With rev-vdW-DF2, we obtain for the band of the Hf-O stretch of OH bonded to Hf (the lower in wavenumber of 2 such; one mode per cell) at the reacting site after the step Hf-O-H* + SiCl4 → Hf-O-SiCl3* + HCl (earlier: HfCl4 binds at O-H and loses Cl as HCl, then H2O replaces the grafted group's Cl with OH, releasing HCl (three times)) on hydroxylated (101) face of α-cristobalite SiO2 with 4.9 OH nm⁻² present as single silanols (1.6 nm² cell) (remark: such values missed their lab check in r2SCAN+rVV10; the product may have lower forms) a harmonic wavenumber of 545 cm-1.

With HSE06 ΔSCF on r2SCAN geometries, we obtain for an O atom (of a hydroxyl; neighbours In at 2.11 Å (which has 6 O), In at 2.14 Å (6 O); H at 0.980 Å; 0.98 Å from the defect) at interstitial H (charge +1; as a hydroxyl; nearest metals In at 2.6 Å, Zn at 2.6 Å, In at 2.6 Å, Ga at 2.7 Å and Zn at 2.9 Å) in InGaZnO4 quenched into the amorphous state at 3 K ps⁻¹ (remark: a learned potential made the glass; includes a lasting rearrangement of the glass; without the cell's charged background, about 0.2 eV higher per unit of positive charge) a core-level O 1s binding-energy shift (relative to its element's mean in the defect-free film) of 1.06 eV.

With HSE06-D3(BJ)//r2SCAN+rVV10, we obtain for the reaction H2O(g) → OH* + H* (dissociative adsorption; OH goes to the Si atom and H to the C atom) at two bonded surface atoms (bare Si and bare C) on otherwise hydrogen-covered 4H-SiC(11-20) (1.07 nm² cell) (remark: not checked against measurements) an adsorption energy before reaction (negative if bound) of -1.07 eV and a reaction energy (from the separated reactants to the product) of -3.96 eV.

Calculations on an isolated Mo adatom on Cu(111) with 25% Ir in the top layer with r2SCAN+rVV10 (remark: this method missed its lab check on metal adatoms; the adatom is metastable, as it's lower once it enters or rearranges the surface; the added element's arrangement is assumed) yield an adsorption energy from the free atom (negative if bound) of -3.383 eV.

With RPBE on rescaled PBEsol geometries, we obtain for the (5 -1 1)-oriented surface of ruthenium aluminide (RuAl) (Pm-3m) (unreconstructed, vicinal to Al-ended (100), second lowest-energy edge termination in PBEsol at midway chemical potentials, whose least coordinated atom is Al with 4 neighbours, with 1 more Al atom per period than the crystal and its terraces would have) (remark: not checked against measurements) a surface energy (chemical potentials midway between the pure elements' limits) of 1.69 J/m².

With transition-state theory on HSE06-D3(BJ)//r2SCAN+rVV10 with a ωB97M-V cluster correction, we obtain for the etch step (*Si)SiCl3 + H2O(g) → *SiH + SiCl3(OH)(g) (H2O breaking the last Si-Si back bond) on Si(111), with one H on each top Si atom (1.15 nm² cell) (remark: r2SCAN+rVV10 missed its lab check on barriers) a log10 of the rate of crossing the barrier in s⁻¹ (from the gas at 1 Torr, per free site, 25 °C) of -26.4, a log10 of the rate of crossing the barrier in s⁻¹ (from the gas at 1 Torr, per free site, 250 °C) of -14.1, a log10 of the rate of crossing the barrier in s⁻¹ (from the gas at 1 Torr, per free site, 600 °C) of -7.4, a log10 of the rate constant of crossing the barrier in s⁻¹ (from the adsorbed state, 25 °C) of -20.7 and a log10 of the rate constant of crossing the barrier in s⁻¹ (from the adsorbed state, 250 °C) of -7.5.

With rev-vdW-DF2//r2SCAN+rVV10, we obtain for the Al(110) surface carrying 4.4 adsorbed hydrogen atoms per nm², with no termination before adsorption (0.90 nm² cell) (remark: a rebuilt layer, which a real surface needn't reach; r2SCAN+rVV10 missed its lab check on level shifts) a work function of 4.63 eV and a change in work function from the unmodified surface of 0.38 eV.

With PBE0-D3(BJ)//ωB97X-D3(BJ), we obtain for the gas-phase dissociation BF3(NH3) → BF3 + NH3 (remark: not checked against measurements) a bond dissociation energy at 0 K of 0.87 eV.

Calculations on self-trapped holes (a peroxide at charge +2) in amorphous In-Ga-Zn oxide (In:Ga:Zn = 3:1:1) (on atoms within a few Å of an O site at the top of the valence band, originally bonded to Zn at 1.88 Å, Zn at 1.97 Å, In at 2.09 Å) with r²SCAN (remark: a learned potential made the glass; not checked against measurements, and a related check on crystals missed; a single hole may be bound too weakly; one site in one model; the holes would rather be in the valence band) yield an effective correlation energy U of 0.13 eV.

With rev-vdW-DF2 with HSE06 band edges, we obtain for Zr replacing Nb in ferroelectric lithium niobate (with the pure elements as reservoirs) (remark: not checked against measurements) a formation energy with Fermi level in mid gap of -0.55 eV and a most stable charge with Fermi level in mid gap of -1 e.

With harmonic transition-state theory on RPBE//rev-vdW-DF2, we obtain for the bond-breaking step that turns adsorbed AlHCl into adsorbed AlCl plus hydrogen adatom on Al/Rh-terminated RhAl(110) (remark: a bond is so stretched that an adsorbate may be little more than its pieces) a log10 of the forward rate constant in s⁻¹ (200 °C) of 13.0, a log10 of the forward rate constant in s⁻¹ (300 °C) of 13.0 and a log10 of the forward rate constant in s⁻¹ (400 °C) of 13.0.

Calculations on Os replacing Hf in monoclinic hafnium oxide (P2_1/c) (net spin 2 μB at charge +2 and 3 μB at charge +1) with r²SCAN (remark: a lower electronic state was found; the carrier changes its orbital on the way; the host also self-traps holes; such barriers missed their lab check, and real ones can be far lower) yield a Marcus capture barrier (hole capture at charge +1) of 0.04 eV.

With ωB97X-D3(BJ), we obtain for gaseous TiHF3 (name: trifluorohydridotitanium) a Hirshfeld charge on the Ti atom of 0.75 e, a Hirshfeld charge on the H atom of -0.10 e and a Hirshfeld charge on each F atom of -0.22 e.

With r2SCAN+rVV10, we obtain for ruthenium atom replacing molybdenum in a free-standing 2H-MoTe2 monolayer (remark: not checked against measurements) a formation energy when neutral (from hcp Ru and bcc Mo) of 1.16 eV.

Calculations on the gas-phase reaction PH2Br → PH + HBr with ωB97M-V//PBE0-D3(BJ) (remark: not checked against measurements) yield a reaction enthalpy at 298 K of 236.7 kJ/mol, a Gibbs energy of reaction at 298 K and 1 bar of 199 kJ/mol, a Gibbs energy of reaction at 500 K and 1 bar of 173 kJ/mol and a Gibbs energy of reaction at 700 K and 1 bar of 146 kJ/mol.

With LC-ωPBE-D3(BJ)/SMD//B3LYP-D4, we obtain for the aqueous cleavage of the Si-F bond of Si(OSiH3)3-F (a cluster model of fluorinated SiO2) by water (helped by H3PO4) (3 further explicit waters, etchant at 1 mol/L, associative path) (remark: this method missed its lab check; the change with temperature is unreliable) a log10 of the Eyring rate per bond in s⁻¹ (80 °C, 1 mol/L of etchant) of 1.0 and a log10 of the Eyring rate per bond in s⁻¹ (160 °C, 1 mol/L of etchant) of 1.1.

Calculations on gaseous GeH2(OiPr) (name: dihydrido(isopropoxo)germanium) with ωB97M-V//ωB97X-D3(BJ) (remark: not checked against measurements) yield an adiabatic ionization energy of 7.07 eV.

With r2SCAN+rVV10, we obtain for HfO2 in the tetragonal P42/nmc structure with Pb replacing 3.12% of the cations, charge-balanced by vacancies on 1.56% of the O sites (stress-free, one quasi-random Hf31PbO63 cell) (remark: not checked against measurements; the tetragonal cell is distorted, and is tetragonal only on average) a shortest edge of the pseudocubic cell of 5.077 Å, a middle edge of the pseudocubic cell of 5.089 Å and a longest edge of the pseudocubic cell of 5.150 Å.

Calculations on near-interface oxygen vacancy in a-Al2O3/a-In3GaZn2O8 (1.3 Å into the amorphous In3GaZn2O8 from interface 1, total charge 0, reaction: the O vacancy + H2 → 2 H on its cations) with HSE06 + transition-state theory with a kT/h prefactor (remark: one path at one site in one model; an end point may not be fully relaxed; not checked against measurements) yield a log10 of the zero-point-corrected forward rate per second (at 125 °C) of 5.7, a log10 of the zero-point-corrected forward rate per second (at 400 °C) of 8.9, a log10 of the zero-point-corrected reverse rate per second (at 125 °C) of -4.5 and a log10 of the zero-point-corrected reverse rate per second (at 400 °C) of 2.9.

With rev-vdW-DF2, we obtain for CH2C(C)CH2O on Ru(10-15) a shortest bond from adsorbate C to surface Ru of 2.03 Å, a shortest bond from adsorbate O to surface Ru of 1.92 Å, a longest C-C bond length within the adsorbate of 1.53 Å, a longest C-H bond length within the adsorbate of 1.11 Å and a C-O bond length within the adsorbate of 1.42 Å.

With HSE06-D3(BJ) on r2SCAN+rVV10 geometries, we obtain for a stack of MoSe2, MoSe2 and WSe2 (bottom to top) in AbA BcB CaC stacking (sites lettered from the bottom, anions in capitals, strained to a common lattice) (remark: not checked against measurements) an electrostatic potential step (vacuum above minus below) of -65.5 mV and an out-of-plane 2D polarization (positive upward) of -0.580 pC/m.

Calculations on LiPd2Tl (I4/mmm) with RPBE yield a lattice constant a of 4.239 Å and a lattice constant c of 7.664 Å. When it is measured, a = 4.137, c = 7.318 Å (ternary variant of Al3Ti type).

Calculations on a Zn atom (bonded to 5 O; 3.75 Å from the defect) at an O vacancy (charge +2; the missing O was bonded to 3 In; nearest metals In at 2.3 Å, In at 2.6 Å, In at 2.6 Å, Zn at 2.9 Å and In at 2.9 Å) in non-crystalline In–Ga–Zn oxide with [In]:[Ga]:[Zn] = 5:1:3 with r²SCAN (remark: such values missed their lab check; a learned potential made the glass) yield a quadrupole coupling C_Q of ⁶⁷Zn of 15.5 MHz and a field-gradient asymmetry η of 0.28.

With r2SCAN + T-matrix and Boltzmann transport, we obtain for Sb replacing In in indium arsenide (InAs) (charge +2, no free-carrier scattering, 1e20 defects/cm³) (remark: this method missed its lab check on dopants that give free carriers; the defect's scattering is probably a little low; the host's gap nearly or wholly closes in this functional) a lattice thermal conductivity at 300 K (free paths limited by boundaries to 20 nm) of 2.86 W/(m K), a lattice thermal conductivity at 300 K (free paths limited by boundaries to 100 nm) of 6.15 W/(m K) and a lattice thermal conductivity at 300 K (free paths limited by boundaries to 1000 nm) of 12.7 W/(m K).

With r2SCAN + T-matrix and Boltzmann transport, we obtain for V_O in α-alumina (charge +2, no free-carrier scattering, 1e20 defects/cm³, averaged over directions) (remark: this method missed its lab check on dopants that give free carriers; the defect's scattering is probably a little low; a lower structure may have been missed; this charge state may not be the stable one) a lattice thermal conductivity at 300 K (free paths limited by boundaries to 20 nm) of 11.3 W/(m K), a lattice thermal conductivity at 300 K (free paths limited by boundaries to 100 nm) of 18.4 W/(m K) and a lattice thermal conductivity at 300 K (free paths limited by boundaries to 1000 nm) of 27.3 W/(m K).

With rev-vdW-DF2, we obtain for the decomposition of adsorbed cyclo[CH(SiCl2)CHCHCHCH] into the adsorbates cyclo[CH(SiCl)CHCHCHCH] and Cl on ScSi(010) terminated by Sc and Si (unit cell with c < a < b) (remark: the saddle is mainly another motion than the bond's breaking; further bonds break past the saddle) a Cl-Si distance in the transition state (breaking bond) of 2.32 Å, a magnitude of the transition state's imaginary frequency (rigid slab) of 61 cm-1, a net Bader charge on the adsorbate in the transition state of -1.47 e and a zero-point correction to the forward barrier of -0.05 eV.

With HSE, we obtain for an N dangling bond (backed by two Ga and one Al) near the interface of Si3N4 on the polar faces of Al0.25Ga0.75N (1.0 Å into the Al0.25Ga0.75N from interface 2, the N face, (000-1), of Al0.25Ga0.75N against Si3N4, total charge +1, reaction: N-H + H on an anion → bare N + H2) (remark: one path at one site in one model; the bonds that change differ from those named; the H2 is bound to the site; the path dips below its start; a lower spin state wasn't relaxed; not checked against measurements) an energy of the initial state relative to the neutral dangling bond alone, H2 in the gas and a hole at the valence edge of Al0.25Ga0.75N of -5.44 eV.

With r2SCAN+rVV10//rev-vdW-DF2, we obtain for the reaction CHCHC* → CHC* + CH* on Si/Ti-terminated C54-TiSi2(131) (axes a < b < c) (remark: the same calculation in rev-vdW-DF2 missed its lab check) an activation barrier from the adsorbed reactant of 1.21 eV.

Calculations on atomic fluorine (one atom) on free-standing pristine ML 1H-WS2 with transition-state theory on HSE06-D3(BJ) on r2SCAN+rVV10 geometries (remark: not checked against measurements; the atom probably desorbs more easily than it passes; rough, by a factor of ten or more; no tunnelling) yield a log10 of the rate of crossing the barrier through the sheet in s⁻¹ (from where it lands, 25 °C) of -49.8 and a log10 of the rate of crossing the barrier through the sheet in s⁻¹ (from where it lands, 400 °C) of -15.7.

With RPBE on r2SCAN+rVV10 geometries, we obtain for single Sn atom on S-deficient freestanding monolayer 1T-TiS2, one S atom removed from the top surface (remark: not checked against measurements) a barrier to pass through the sheet from where it lands (from above) of 3.19 eV and a barrier to pass through the sheet from where it lands (from below) of 3.23 eV.

With r2SCAN+rVV10, we obtain for adsorbed SF6 on a hydroxylated rutile SnO2(110) slab with 4.7 terminal OH and 4.7 bridging OH per square nanometre (coverage 0.78 per nm², intact) a deformation energy of the surface of 0.00 eV, a deformation energy of the adsorbate of 0.00 eV, an interaction energy of the deformed adsorbate and surface of -0.31 eV and a nonlocal dispersion term of the adsorption energy of -0.23 eV.

Calculations on substitutional Ga at the Pt site 1.0 Å below the Si-terminated PtSi(011) surface (axes b < a < c, Ga relaxes off the site) with RPBE on rescaled rev-vdW-DF2 geometries (remark: the same calculation in rev-vdW-DF2 missed its lab check on pure metals) yield a substitution energy (Ga taken from gaseous GaH3 minus 3/2 H2, Pt returned to solid Pt) of 0.30 eV and a segregation energy (from the like site 4.0 Å deep, negative if this site is favored) of -1.08 eV.